HSE06 run on olivine LiFePO4 (remark: of the electrons alone, at long wavelengths) finished: n = 1.70, birefringence magnitude = 0.0106 [lab value: refractive index = 1.7 (triphylite, at 589 nm, greatest principal value), size of the birefringence = 0.007 (triphylite, at 589 nm)]